First-principles data

crystal; symmetry; case; method; remark; theoretical band gap [eV]; measured
TaCrAlC(11-20) surface; P-6m2; 6.0 Å film; HSE12s; -; 0.00; -
CrIr5; P-62m; -; PBEsol+DMFT; -; 0.00; -
Ga6AlInAs7Sb; Cm; -; evGW0@r2SCAN; -; 1.16; -
MnCo4Pd(110) surface; P2/m; 4.4 Å film; hybrid DFT (HSE06); -; 0.00; -
NiMoO4; Cmcm; (110) surface, 14.1 Å film; DFT (r2SCAN); -; 1.17; bulk NiMoO4 (C2/m): optical gap = 2.81 eV (powder, UV-Vis diffuse reflectance)
Cs2PtF4Cl2; I4/mmm; -; hybrid DFT (HSE06); -; 3.80; -
La2Pt2PAsO2; P4mm; -; hybrid DFT (HSE06); -; 0.00; -
Cu2ZnSiSe4; Fmm2; -; hybrid DFT (HSE06); -; 1.60; Cu2ZnSiSe4 (orthorhombic, wurtzite-derived, Pmn21): band gap = 2.2 eV
CaSc4Ni5(110) surface; P4/mmm; 4.5 Å film; DFT (LDA); -; 0.00; -
Ge2Bi2Se5(010) surface; Cm; 8.6 Å film; hybrid DFT (HSE06); -; 0.70; -
NaBa2RuO6; Fm-3m; -; hybrid DFT (HSE06); doubtful: the run may have ended in a false, metastable or unconverged electronic or spin state; 0.00; -
Ag5SF4(110) surface; I4/m; 11.0 Å film; hybrid DFT (HSE06); -; 0.00; -
Tl4InI5; -; (010) film, about 10 Å thick, with Au for the outermost In; N12; -; 1.31; -
MgZnSiGeO6; Cm; -; hybrid DFT (HSE06); -; 4.87; -
CrIr2Rh; I-4m2; -; hybrid DFT (HSE06); -; 0.00; -
VMo4; C2/m; (100) surface, 12.6 Å film; hybrid DFT (HSE06); -; 0.00; -